compound, symmetry, system, method, remark, result
WMo3S7Se, P3m1, -3% uniaxial strain along [1-100], GFN1-xTB (tight binding), doubtful: it relaxed to a cell whose proportions differ from the given one's by over 8%, E_strain 8.060 meV/atom; uniaxial stress (tension positive) -4.971 GPa
intermetallic MnPt5Ni6, No. 123, -1% biaxial strain in the (001) plane, PET-OMat-S (machine-learned potential), -, E_strain 1.984 meV/atom; direction-averaged in-plane stress σip (positive for tension) -2.495 GPa
indium vanadium oxide (InVO3), No. 161, -3.6% uniaxial strain along [0001], PET-OMat-S (machine-learned potential), -, E_strain 7.352 meV/atom; uniaxial stress (tension positive) -5.292 GPa
intermetallic Fe5Co, No. 164, -0.8% biaxial strain in the (0001) plane, EAM (force field), -, E_strain 1.283 meV/atom; direction-averaged in-plane stress σip (positive for tension) -2.271 GPa
intermetallic WMo2, No. 164, +1% biaxial strain in the (0001) plane, PET-MAD-S 1.6 (machine-learned potential), -, E_strain 3.694 meV/atom; direction-averaged in-plane stress σip (positive for tension) 3.720 GPa
CCaNa4S, No. 187, +3% shear strain between [11-20] and [0001], GGA-PBEsol, -, E_strain 0.542 meV/atom; τ_shear 0.269 GPa
titanium hydride (Ti4H5), No. 111, "+3% biaxial strain in the (001) plane, other dimensions held", CHGNet 0.3.0 (machine-learned potential), -, E_strain 11.08 meV/atom; direction-averaged in-plane stress σip (positive for tension) 6.330 GPa
alpha-SnO, P4/nmm, -1.5% biaxial strain in the (001) plane, r2SCAN+rVV10, doubtful: it includes the strain energy of another functional's geometry, E_strain -4.345 meV/atom
CsCl-type ruthenium monosilicide, -, "-3% uniaxial strain along [110], other dimensions held", GGA-PBE, -, E_strain 14.39 meV/atom; uniaxial stress (tension positive) -12.69 GPa
Ca6GeO2Sn, No. 123, -1.2% biaxial strain in the (001) plane, LDA, -, E_strain 2.676 meV/atom; direction-averaged in-plane stress σip (positive for tension) -1.857 GPa
FePtNi2, Pmmm, "+1.6% biaxial strain in the (001) plane, other dimensions held", MACE-MPA-0 (machine-learned potential), -, E_strain 8.946 meV/atom; direction-averaged in-plane stress σip (positive for tension) 6.910 GPa
beta-Si3N4, P63/m, -2% biaxial strain in the (0001) plane, GGA-PBEsol, doubtful, E_strain 14.89 meV/atom
Al4As3Ga2Sb3, No. 8, +4.5% shear strain between [100] and [010], GGA-PBEsol, -, E_strain 6.908 meV/atom; τ_shear 1.905 GPa
intermetallic PtCu3Al4, No. 123, -1.5% biaxial strain in the (001) plane, PET-MAD-S 1.6 (machine-learned potential), -, E_strain 1.550 meV/atom; direction-averaged in-plane stress σip (positive for tension) -1.116 GPa
rutile germanium oxide, -, +2.4% biaxial strain in the (001) plane, GGA-PBE, -, E_strain 9.112 meV/atom; direction-averaged in-plane stress σip (positive for tension) 6.248 GPa
Pb5Hf4ZrO15, Cmm2, +1% biaxial strain in the (001) plane, MACE-MPA-0 (machine-learned potential), -, E_strain 2.122 meV/atom; direction-averaged in-plane stress σip (positive for tension) 2.286 GPa